Calculated properties

compound	case	theory	remark	result
amorphous HfO₂ surface with an OH density of 6.7 nm⁻²	reaction Hf(NMe2)4 → HfC8H24N4(H)* (in which the surface's O-H bond parts, with what it took from the surface in brackets; Hf(NMe2)4 = tetrakis(dimethylamido)hafnium) at a full inhibitor layer of pinacolborane (bound by HBpin + H* → BC6H12O2* + H2; 3.3 per nm²), less one molecule per cell,, 1.19 nm² cell	r²SCAN+rVV10	not checked against measurements; one patch of a glass that a learned potential made	reaction energy (from the separated reactants to the adsorbed products) -0.53 eV
bare tungsten(110)	reaction Ta(NtBu)(NMe2)3 → C10H26N4Ta* + H* (by C-H scission; Ta(NtBu)(NMe2)3 = (tert-butylimido)tris(dimethylamido)tantalum) at a full inhibitor layer of aniline (bound by aniline → C6H6N* + ½ H2; 2.7 per nm²), 1.48 nm² cell, gas at 10 Pa	transition-state theory on rev-vdW-DF2//r²SCAN+rVV10	not checked against measurements; a product has no bond to the surface, and might desorb; an unconfirmed saddle; assumes that the H is carried off; the inhibitors move aside, over an unknown barrier; with estimated vibrations	log10 of the net rate per site in s⁻¹, ignoring competing reactions (150 °C) -9.3; log10 of the net rate per site in s⁻¹, ignoring competing reactions (250 °C) -8.8; log10 of the net rate per site in s⁻¹, ignoring competing reactions (350 °C) -8.5
TiN (100), bare	inhibitor layer of p-toluidine (bound by toluidine → C7H8N* + ½ H2), 1.78 nm² cell	rev-vdW-DF2//r²SCAN+rVV10	r2SCAN+rVV10 missed its lab check on layers' densities and losses	reaction energy per added molecule (from 0 to 0.6 per nm²) -1.08 eV
amorphous SiO2 with 4.1 OH per nm²	tetrakis(dimethylamido)hafnium adsorbed on a full inhibitor layer of (dimethylamino)dimethyl(octyl)silane (bound by SiMe2(nOct)(NMe2) + H* → SiC10H23* + C2H7N; 2.8 per nm²), 1.45 nm² cell	r²SCAN+rVV10	one patch of a glass that a learned potential made; the slab has a lower form	shortest distance from the molecule's H to an inhibitor's H 2.26 Å; height of the precursor's Hf above the undisturbed layer's top heavy atom -0.8 Å; net Bader charge of the adsorbed molecule 0.02 e
bare ruthenium(0001)	reaction HfCp2Me2 → Hf(C5H5)Me2* + C5H5* (HfCp2Me2 = bis(cyclopentadienyl)dimethylhafnium) at a full inhibitor layer of butanethiol (bound by BuSH → C4H9S* + ½ H2; 5.7 per nm²), 1.57 nm² cell	optB88-vdW//r²SCAN+rVV10	not checked against measurements; a surface atom is drawn up, over an unknown barrier; from a constrained structure, not a true saddle	transition-state energy (relative to the separated reactants) 5.66 eV; activation barrier (from the adsorbed state) 6.39 eV
bare copper(110)	HfCl4 adsorbed on a full inhibitor layer of (dimethylamino)trimethylsilane (bound by SiMe3(NMe2) → SiC5H14N* + ½ H2; 1.9 per nm²), less one molecule per cell,, 1.08 nm² cell	transition-state theory on rev-vdW-DF2//r²SCAN+rVV10	not checked against measurements; the inhibitors move aside, over an unknown barrier; with estimated vibrations	Arrhenius activation energy of molecular desorption (250 °C) 1.78 eV; log10 of the rate constant of molecular desorption in s⁻¹ (150 °C) -3.9; log10 of the rate constant of molecular desorption in s⁻¹ (250 °C) 0.1; log10 of the rate constant of molecular desorption in s⁻¹ (350 °C) 2.9